Calculated properties

Hg2P3Cl (space group No. 15), v_Cl, in the growth limit that most favours this defect; r²SCAN with HSE06 band edges; E_f(q = +1, EF = E_VBM): -0.69 eV; E_f(q = 0, EF = E_VBM): 1.00 eV; E_f(q = -1, EF = E_VBM): 1.59 eV
Cu2HfTe2S (space group No. 12), v_Cu, 4i site at (0.29, 0, 0.58), under the growth conditions most favorable for the defect; r²SCAN with HSE06 band edges; E_f(q = 0, EF = E_VBM): 0.23 eV; E_f(q = -1, EF = E_VBM): 0.25 eV